Simulation summary

## RbEuGeS4 in P21, no. 4
r2SCAN+rVV10 results
D(EF): 0.30 per eV per atom

## C9H9CuNO2S in P-1, no. 2
r2SCAN+rVV10 results
E_hull: 309 meV atom⁻¹
cohesive energy per atom: 4.79 eV atom⁻¹
calculated density: 1.94 g/cm3

## Mg2NiSn2 in C2/m, no. 12
DFT (r2SCAN) results
worst-axis resistivity scaling figure of merit ρ0 × λ: 26.6 ×10⁻¹⁶ Ω m²

## CaSiSe3 in P21/c, no. 14
r2SCAN+rVV10 shifted to the HSE06 gap results
long-wavelength index of refraction: 2.31
electronic dielectric constant: 5.34
RI at 589 nm: 2.45
birefringence in the long-wavelength limit: 0.062
refractive-index anisotropy at 589 nm: 0.095
Abbe number: 12

## Ba2PtBiN in P4/mmm
r2SCAN+rVV10 results
optical dielectric constant (real part, 633 nm): 4.3
dielectric loss factor ε″ at 633 nm wavelength: 5.3

## CuSiF6·4H2O in P21/c, no. 14
r2SCAN+U+rVV10 results
Vzz(Cu): -19.8 ×10²¹ V/m²
asymmetry parameter of the electric field gradient at Cu: 0.03
Cu NQCC (absolute value): 105 MHz
maximum copper nuclear quadrupole resonance (NQR) frequency: 52.7 MHz
Vzz(Si): -1.42 ×10²¹ V/m²
asymmetry parameter of the electric field gradient at Si: 0.36

## ScSiTe3 in P-31m
r2SCAN+rVV10 results
occupied Te 5p band center relative to the valence band maximum: -2.08 eV

## Au4InBi2Sb in I4/mmm
r2SCAN+rVV10 results
cell volume per atom: 23.9 Å³ per atom

## CuMg3O4 in Cmmm, no. 65
r2SCAN+U results
net magnetization: 0.00 μ_B/atom

## CdPaPuO6 in P42nm, no. 102
r2SCAN+U results
formation energy from the elements: -2.98 eV atom⁻¹

## C24H18Cl2N2PdS2 in P-1, no. 2
r2SCAN+rVV10 results
distance between the nearest palladium and chlorine atoms: 2.34 Å

## K2Ce3S6 in C2/m, no. 12
hybrid DFT (HSE06) results
calculated smallest valence-to-conduction band separation at the same k-point: 1.37 eV

## Zr2IrGa3 in Cm, no. 8, 193Ir Mössbauer effect
DFT (r2SCAN) results
isomer shift (IS) at the Ir site relative to Ir metal: 0.57 mm/s

## MgZn2S3 in Cmc21
DFT (r2SCAN) results
modulus of rigidity: 28.7 GPa
Young's modulus E: 75.9 GPa
Poisson's coefficient ν: 0.32
calculated density: 3.37 g/cm3
B: 71.3 GPa
A^U: 0.14

## ordered Ba0.5Sr0.5O in R-3m, no. 166
DFT (r2SCAN) results
band-gap shift per unit pressure: -21.9 meV/GPa
calculated band gap volume deformation potential: 1.82 eV
calculated direct band gap deformation potential ∂Eg,dir/∂ln V: 1.82 eV
B: 83.4 GPa

## Tl3IBr2 in P-3m1, no. 164
r2SCAN+rVV10 results
cell volume per atom: 37.8 Å³ per atom

## Mg3TaPt12 in P4/mmm
DFT (r2SCAN) results
ε″ (interband, 0.5 eV): 52
ε″ (interband, 0.75 eV): 43
ε″ (interband, 1 eV): 41
ε″ (interband, 1.25 eV): 35
ε″ (interband, 1.5 eV): 30
ε″ (interband, 2 eV): 40

## Ba4CaCu2O6(CO3) in Amm2
r2SCAN+U results
remark: Its Cu is formally divalent, but has no moment here. Opposed spins weren't tried, and may lie lower and have a far wider gap, so this state and its values may be false
distance between the nearest carbon and oxygen atoms: 1.29 Å
distance between the nearest copper and oxygen atoms: 1.81 Å
distance between the nearest calcium and oxygen atoms: 2.20 Å
distance between the nearest barium and oxygen atoms: 2.77 Å

## PdCu6 in R-3m, no. 166
DFT (r2SCAN) results
formation energy from the elements: -0.01 eV atom⁻¹

## RbYScBr6 in P-31c, no. 163
r2SCAN+rVV10 results
net magnetization: 0.036 T

## CrAmTeO6 in P-31c, no. 163
r2SCAN+U results
effective mass of electrons: 20.00 m_e

## indium sulfide (In2S3) in C2/m, no. 12
r2SCAN shifted to the HSE06 gap results
calculated onset–gap separation (E_onset − E_gap): 0.36 eV
photon energy hν at the 10 per micron onset of direct absorption: 3.13 eV
linear absorption coefficient (direct transitions, 589 nm): 1.9 per μm
η_max of an ideal 0.5 μm thick solar cell (direct transitions only): 23.3 %

## Sc5Sn2Sb in I4/mcm, no. 140
DFT (r2SCAN) results
Fermi-level DOS including spin-orbit effects: 0.80 per eV per atom

## Y3PdAl3Sn2 in P-62m, no. 189
DFT (r2SCAN) results
D(EF): 0.43 per eV per atom